Within DFT (r2SCAN), a neutral Nb-on-Ti antisite in TiNbMoSi6 [P2] (36-atom cell) is found to have a density of states within about 0.4 eV of the Fermi energy of 0.305 states/eV per atom.

Within DFT (r2SCAN), a neutral C vacancy (next to 3 Mo and 3 W) in TiWMoC2 [R3m] (35-atom cell) is found to have a density of states within about 0.4 eV of the Fermi energy of 0.528 states/eV per atom.

Within DFT-PBEsol, the point defect V_C⁰ (next to 2 Nb and 4 Ta) in monoclinic Ta₃Nb₃C₂N₄ [Cm] (calculated in a cell of 36 atoms) is found to have a density of states within about 0.4 eV of the Fermi energy of 0.344 states/eV per atom.

Within DFT (r2SCAN), the point defect In_Sn in cubic AgSn₂ [Fm3̄m] (1 of 16 replaced) (remark: doubtful) is found to have a density of states within about 0.4 eV of the Fermi energy of 0.459 states/eV per atom.

Ge substituting for Si (site 1 of 2) in Pd2Si [P-62m] (11.1% Ge) was studied in DFT (r2SCAN), where its density of states within about 0.4 eV of the Fermi energy equals 0.198 states/eV per atom.

Within DFT-PBE, the point defect Hf_Tb in cubic TbAuCu₄ [F4̄3m] (1 of 4 replaced) is found to have a density of states within about 0.4 eV of the Fermi energy of 1.062 states/eV per atom, a near-E_F spin polarization of -55.94 %, a net magnetic moment of the simulation cell (spin only) of 17.78 μ_B and a maximum atom-resolved spin moment of 5.775 μ_B.

Within rev-vdW-DF2, Ta substituting for Ti in TiSnS4 [P2/m] (1 in 4) (remark: doubtful: the average over energy may be far from the value at the Fermi level itself, and can even change the other way) is found to have a density of states within about 0.4 eV of the Fermi energy of 0.213 states/eV per atom.

Within DFT-PBE, VMoN2 [P63/mmc] is found to have a density of states within about 0.4 eV of the Fermi energy of 0.305 states/eV per atom.

The point defect Co_Pd in pyrite-type palladium diselenide (25% Co substitution) was studied in DFT (r2SCAN), where its density of states within about 0.4 eV of the Fermi energy equals 0.604 states/eV per atom.

Within DFT-PBEsol, Bi substituting for Hg in Ba2CuHgS4 [P4/mmm] (1 in 4) (remark: doubtful) is found to have a density of states within about 0.4 eV of the Fermi energy of 0.212 states/eV per atom.

Within DFT-PBEsol, MoSi5C6 [Cm] is found to have a density of states within about 0.4 eV of the Fermi energy of 0.273 states/eV per atom.

The point defect H_O (next to 6 Mg) in tetragonal LiMg₆MnO₈ [P4/mmm] (1 of 16 replaced) was studied in DFT (r2SCAN), where its density of states within about 0.4 eV of the Fermi energy equals 0.066 states/eV per atom, its near-E_F spin polarization equals 100 %, its net magnetic moment of the simulation cell (spin only) equals 9 μ_B and its maximum atom-resolved spin moment equals 3.725 μ_B.

Within SCAN, gold (Au) is found to have a density of states within about 0.4 eV of the Fermi energy of 0.294 states/eV per atom.

Within DFT (LDA), the point defect Te_Zr⁰ in tetragonal ZrSnTe [P4/nmm] (calculated in a cell of 24 atoms) is found to have a density of states within about 0.4 eV of the Fermi energy of 0.321 states/eV per atom.

A neutral Cu vacancy in Mn6FeCu [Pm-3] (32-atom cell) was studied in DFT (r2SCAN) (remark: doubtful), where its density of states within about 0.4 eV of the Fermi energy equals 1.397 states/eV per atom.

Within r²SCAN+rVV10, Nb substituting for Ta in TaW2MoN4 [P-3m1] (1 in 4) is found to have a density of states within about 0.4 eV of the Fermi energy of 0.413 states/eV per atom.

Within DFT-PBE, orthorhombic TaNbMo₂Se₈ [Pmm2] is found to have a density of states within about 0.4 eV of the Fermi energy of 0.375 states/eV per atom.

Within DFT-PBEsol, a neutral Si vacancy (next to 2 Si, 4 Ti and 3 Zr) in ZrTiSi2 [Pmn21] (32-atom cell) is found to have a density of states within about 0.4 eV of the Fermi energy of 0.514 states/eV per atom.

The point defect In_Sn in trigonal SnSiGe₂ [P3m1] (11.1% In substitution) was studied in DFT-PBEsol, where its density of states within about 0.4 eV of the Fermi energy equals 0.131 states/eV per atom.

Within DFT-PBEsol, the point defect Alᵢ⁰ in aluminium (Al) (calculated in a cell of 36 atoms) is found to have a density of states within about 0.4 eV of the Fermi energy of 0.422 states/eV per atom.

Within DFT-PBE, a neutral W vacancy in Nb2WCN2 [P3m1] (24-atom cell) is found to have a density of states within about 0.4 eV of the Fermi energy of 0.373 states/eV per atom.

Within LAK, trigonal Nb₂TiC₃ [P3̄m1] is found to have a density of states within about 0.4 eV of the Fermi energy of 0.324 states/eV per atom.

orthorhombic HfTaSi [Amm2] was studied in SCAN (remark: doubtful: the average over energy may be far from the value at the Fermi level itself, and can even change the other way), where its density of states within about 0.4 eV of the Fermi energy equals 0.637 states/eV per atom.

tetragonal Cu₂TlSe₂ [I4/mmm] was studied in DFT (LDA), where its density of states within about 0.4 eV of the Fermi energy equals 0.485 states/eV per atom.